First-principles data

Ti2Ag (space group I4/mmm), on the lattice of Zr2Ag by DFT (LDA) => mean Fermi velocity ⟨vF⟩ 3.146 10⁵ m/s
rhombohedral InGaNSb (space group R3m, rhombohedral), +1.6% biaxial strain in the (0001) plane by DFT-PBE (remark: doubtful) => mean Fermi velocity ⟨vF⟩ 4.073 10⁵ m/s
CdAg (space group Pm-3m), on the lattice of MgAg by DFT-PBEsol (remark: doubtful) => mean Fermi velocity ⟨vF⟩ 14.71 10⁵ m/s
cubic AgPt₃ (space group Pm3̄m, cubic), on the lattice of AgAl3 by DFT (LDA) (remark: doubtful) => mean Fermi velocity ⟨vF⟩ 3.778 10⁵ m/s
Ti3Ag (space group Pm-3m) by DFT-PBE (remark: doubtful) => mean Fermi velocity ⟨vF⟩ 1.621 10⁵ m/s
trigonal NbAlN₂ (space group P3̄m1, trigonal), -2.4% biaxial strain in the (0001) plane by DFT (r2SCAN) (remark: doubtful) => mean Fermi velocity ⟨vF⟩ 4.732 10⁵ m/s
tetragonal NiCu₂Zn (space group P4/mmm, tetragonal), +3% uniaxial strain along [001], other dimensions held by DFT-PBEsol (remark: doubtful) => mean Fermi velocity ⟨vF⟩ 5.954 10⁵ m/s
tetragonal HfAgGa₂ (space group P4/mmm, tetragonal), +3% biaxial strain in the (001) plane by DFT-PBEsol => mean Fermi velocity ⟨vF⟩ 6.927 10⁵ m/s